Simulation summary

[RPA@r2SCAN] Ag3AlTi4 (space group I4/mmm, no. 139): mixing energy relative to TiAl and TiAg in the P4/mmm structure = 1.364 meV atom⁻¹